Calculated properties

AgHg3 intermetallic (No. 221), (2 1 0) surface plane
functional: r²SCAN
work function: 4.19 eV

magnesium gallium silicide (Mg6GaSi2) (No. 164), (01-13) surface plane
functional: r²SCAN
work function: 3.87 eV

V3ON (R-3), (2-1-13) surface
functional: r²SCAN
work function: 3.90 eV

Mg5Cd2Ga intermetallic (No. 140), (2 1 1) surface plane
functional: r²SCAN
work function: 3.64 eV